{"formula": "SnO2", "sg": "P3221", "case": "neutral O vacancy, 27-atom cell, Sn-rich", "xc": "DFT-r2SCAN", "defect formation energy [eV]": 0.17}
{"formula": "Ge2Sb2Se5", "case": "neutral antisite Sb on the Ge sublattice in a sheet, 36 atoms per supercell, pure elements as reference", "xc": "DFT-r2SCAN", "defect formation energy [eV]": 0.58}
{"formula": "SnPtS2Se2", "sg": "P2/m, no. 10", "case": "neutral Sn vacancy, 24 atoms per supercell, pure elements as reference", "xc": "DFT-PBE", "remark": "doubtful: it includes the strain energy of another functional's geometry", "defect formation energy [eV]": 3.42}
{"formula": "Al2Ga2AsPSb2", "sg": "Pm, no. 6", "case": "neutral antisite Al on the Sb sublattice (site 2 of 2), 32 atoms per supercell, pure elements as reference", "xc": "rSCAN", "remark": "doubtful: it includes the strain energy of another functional's geometry", "defect formation energy [eV]": 2.03}
{"formula": "SiGe5N8", "sg": "Pm, no. 6", "case": "neutral antisite Si on the Ge sublattice (site 1 of 5), 42 atoms per supercell, pure elements as reference", "xc": "DFT-PBE", "defect formation energy [eV]": -2.33}
{"formula": "ReSTe", "sg": "I-4m2, no. 119", "case": "neutral H interstitial defect, 24 atoms per supercell, pure elements as reference", "xc": "WC", "remark": "doubtful: it includes the strain energy of another functional's geometry", "defect formation energy [eV]": 1.21}
{"formula": "TaPbS2", "sg": "P63/mmc", "case": "neutral S vacancy, 32-atom cell, from the pure elements", "xc": "DFT-PBE", "remark": "doubtful: it includes the strain energy of another functional's geometry", "defect formation energy [eV]": 2.91}
{"formula": "Fe12Pt3Pd", "sg": "I4/mmm, no. 139", "case": "neutral Pt vacancy (site 1 of 2), 32 atoms per supercell, pure elements as reference", "xc": "PET-OMat-S (machine-learned potential)", "defect formation energy [eV]": 2.61}